DFT results

DFT-HSE06 gives the lithium lanthanum titanium oxide LiLaTiO4 [P4/nmm] a theoretical bandgap of 4.03 eV.

DFT-HSE06 predicts that the lithium yttrium sulfide LiY5S6 [C2/m] has a theoretical bandgap of 0.00 eV.

DFT-HSE06 gives the lanthanum nickel gallium sulfide La3NiGaS7 [P63] a theoretical bandgap of 2.93 eV.

DFT-HSE06 predicts that Ce2ONTe [I-4m2] has a theoretical bandgap of 0.41 eV.

DFT-HSE06 gives FeNb3(PO4)6 [R3] a theoretical bandgap of 4.43 eV.

r²SCAN+rVV10 predicts that the lithium yttrium uranium selenide Li2Y2USe6 [C2/m] has a theoretical bandgap of 0.85 eV.

DFT-HSE06 predicts that Gd6H2C3O [C2/m] has a theoretical bandgap of 0.00 eV.

r²SCAN+U gives NiMn4O8 [C2/m] a theoretical bandgap of 1.48 eV.

DFT-HSE06 predicts that CaGe3S4 [Cmcm] has a theoretical bandgap of 1.08 eV.

DFT-HSE06 gives Ca4BiS2 [Cmcm] a theoretical bandgap of 0.66 eV.

DFT-r2SCAN predicts that the Li-Rh-Al compound Li3Rh2Al4 [P-3m1] has a theoretical bandgap of 0.00 eV.

DFT-HSE06 predicts that Bi4NbO8Br [Pbcn] has a theoretical bandgap of 2.79 eV.

DFT-HSE06 gives the scandium beryllium boride ScBeB14 [Imma] a theoretical bandgap of 0.00 eV.

DFT-HSE06 gives the rubidium lithium tin fluoride RbLi2SnF8 [P-1] a theoretical bandgap of 4.37 eV.

DFT-HSE06 gives the potassium lithium cerium iodide KLi2CeI6 [R3] a theoretical bandgap of 4.16 eV.

GW (G0W0@r²SCAN) gives Sr2FeSbO6 [I4/m] a theoretical bandgap of 3.07 eV.

DFT-HSE06 gives FrNa2SbS4 [I-42m] a theoretical bandgap of 3.45 eV.

DFT-r2SCAN gives the Ca-Y-Mg compound CaY2Mg5 [I4/mmm] a theoretical bandgap of 0.00 eV.

DFT-HSE06 predicts that Ra2AmB6O12 [R-3] has a theoretical bandgap of 1.19 eV.

DFT-HSE06 gives the barium beryllium hafnium oxide Ba2Be2HfO6 [R-3m] a theoretical bandgap of 6.31 eV.

GW (G0W0@r²SCAN) predicts that the hafnium titanium oxide HfTi3O8 [P-1] has a theoretical bandgap of 4.15 eV.

GW (G0W0@r²SCAN) predicts that InAl2N3 [Cmc21] has a theoretical bandgap of 3.91 eV.

DFT-HSE06 predicts that ZnHf(SO4)3 [R3c] has a theoretical bandgap of 6.69 eV.

DFT-HSE06 predicts that the bismuth nickel telluride BiNi2Te3 [C2/m] has a theoretical bandgap of 0.00 eV.

DFT-HSE06 gives Cu2TiS3 [Cmc21] a theoretical bandgap of 0.94 eV.

DFT-HSE06 predicts that FeGeOSe [Pca21] has a theoretical bandgap of 2.20 eV.

DFT-HSE06 predicts that NaBaCrF6 [P312] has a theoretical bandgap of 5.95 eV.

DFT-HSE06 gives C17H11CoN3O4 [Pc] a theoretical bandgap of 3.30 eV.

DFT-HSE06 predicts that the calcium bismuth oxide Ca3Bi2O [Cmcm] has a theoretical bandgap of 0.00 eV.

Experimentally, Sn2SiS4 (monoclinic, P21/c) has a band gap of 2.0 eV. DFT-HSE06 gives Sn2SiS4 [P21/m] a theoretical bandgap of 1.97 eV.

DFT-HSE06 gives the strontium zinc tin sulfide Sr2ZnSnS5 [Cmc21] a theoretical bandgap of 1.49 eV.

DFT-HSE06 gives BiInTeO6 [P-31c] a theoretical bandgap of 3.34 eV.